Simulation summary

DFT (PBEsol) run on tetragonal TiHfMg2O6 (space group P4/mmm) finished: ρ = 5.071 g/cm^3, mean nearest-neighbour (NN) spacing = 2.069 Å, lattice parameter a = 3.945 Å, length of lattice vector c = 7.806 Å, ⟨dNN⟩ (Hf site, 6-fold coordination) = 1.996 Å
r2SCAN meta-GGA run on cubic Sn2Sc (space group Fd-3m) finished: ρ = 6.074 g/cm^3, mean nearest-neighbour (NN) spacing = 3.184 Å, lattice parameter a = 8.516 Å, ⟨dNN⟩ (Sn site, 6-fold coordination) = 3.011 Å
DFT (PBEsol) run on tetragonal ordered In0.25Ga0.75P (space group P-4m2) finished: ρ = 4.356 g/cm^3, mean nearest-neighbour (NN) spacing = 2.384 Å, lattice parameter a = 3.916 Å, length of lattice vector c = 11.13 Å, ⟨dNN⟩ (P site, 4-fold coordination) = 2.404 Å
DFT (PBEsol) run on rhombohedral ScYO3 (space group R-3c) finished: ρ = 4.910 g/cm^3, mean nearest-neighbour (NN) spacing = 2.094 Å, lattice parameter a = 5.618 Å, length of lattice vector c = 13.50 Å, ⟨dNN⟩ (Y site, 3-fold coordination) = 2.173 Å; vs experiment: ScYO3 (perovskite, Pnma): density = 4.931 g/cm³ (from unit-cell volume)
DFT (PBEsol) run on SbSe3 (space group P4/mmm) finished: ρ = 6.311 g/cm^3, mean nearest-neighbour (NN) spacing = 2.811 Å, lattice parameter a = 2.889 Å, length of lattice vector c = 11.31 Å, ⟨dNN⟩ (Sb site, 6-fold coordination) = 2.879 Å
DFT (PBEsol) run on tetragonal Pb2RbTlI6 (space group P4/mmm) finished: ρ = 5.069 g/cm^3, mean nearest-neighbour (NN) spacing = 3.343 Å, lattice parameter a = 6.203 Å, length of lattice vector c = 12.48 Å, ⟨dNN⟩ (Rb site, 12-fold coordination) = 4.549 Å
DFT (PBEsol) run on cubic MnAl2 (space group Fm-3m) finished: ρ = 3.608 g/cm^3, mean nearest-neighbour (NN) spacing = 2.534 Å, lattice parameter a = 5.853 Å, ⟨dNN⟩ (Mn site, 8-fold coordination) = 2.534 Å
r2SCAN meta-GGA run on rhombohedral KIO3, input structure in space group R3m finished: ρ = 4.028 g/cm^3, lattice parameter a = 6.233 Å; vs experiment: KIO3 (P1): density = 3.99 g/cm³
r2SCAN meta-GGA run on tetragonal AgSrSBr (space group P4/nmm) finished: ρ = 4.928 g/cm^3, mean nearest-neighbour (NN) spacing = 2.871 Å, lattice parameter a = 5.067 Å, length of lattice vector c = 8.070 Å, ⟨dNN⟩ (Br site, 4-fold coordination) = 3.096 Å
DFT-LDA run on orthorhombic BiSeCl (space group Pnma) finished: ρ = 6.838 g/cm^3, mean nearest-neighbour (NN) spacing = 2.806 Å, lattice parameter a = 7.207 Å, lattice parameter b = 3.981 Å, ⟨dNN⟩ (Cl site, 2-fold coordination) = 2.910 Å
DFT (PBEsol) run on tetragonal HfPbO3 (space group P4mm) finished: ρ = 10.28 g/cm^3, mean nearest-neighbour (NN) spacing = 2.134 Å, lattice parameter a = 4.097 Å, ⟨dNN⟩ (Hf site, 5-fold coordination) = 2.048 Å
DFT (PBEsol) run on Pb5S2Se2Te (space group R-3m) finished: ρ = 8.163 g/cm^3, mean nearest-neighbour (NN) spacing = 3.020 Å, lattice parameter a = 4.304 Å, length of lattice vector c = 52.70 Å, ⟨dNN⟩ (Pb site, 6-fold coordination) = 3.045 Å
DFT (PBE) run on HfGeO4 (space group Pmmm) finished: ρ = 7.652 g/cm^3, mean nearest-neighbour (NN) spacing = 1.983 Å, lattice parameter a = 3.082 Å, lattice parameter b = 6.634 Å, length of lattice vector c = 6.689 Å, ⟨dNN⟩ (Hf site, 6-fold coordination) = 2.054 Å
r2SCAN meta-GGA run on cubic ZrCu (space group Pm-3m), +1% strain applied along the [110] axis finished: ρ = 7.441 g/cm^3, mean nearest-neighbour (NN) spacing = 2.813 Å, shortest Zr nearest-neighbour distance = 2.813 Å, distance from Zr to its farthest first-shell neighbor = 2.828 Å, average Poisson strain = -0.413 %; vs experiment: unstrained ZrCu (amorphous): density = 7.3 g/cm³ (metallic glass)
DFT (PBE) run on hcp Pt (space group P63/mmc) finished: ρ = 20.59 g/cm^3, mean nearest-neighbour (NN) spacing = 2.758 Å, lattice parameter a = 2.758 Å, length of lattice vector c = 4.776 Å, ⟨dNN⟩ (Pt site, 12-fold coordination) = 2.814 Å; vs experiment: Pt (fcc, Fm-3m): density = 21.37 g/cm³
DFT (PBEsol) run on Cd2MgZnS4 (space group P2221) finished: ρ = 4.050 g/cm^3, mean nearest-neighbour (NN) spacing = 2.406 Å, lattice parameter a = 5.677 Å, lattice parameter b = 11.31 Å, length of lattice vector c = 5.654 Å, ⟨dNN⟩ (S site, 4-fold coordination) = 2.454 Å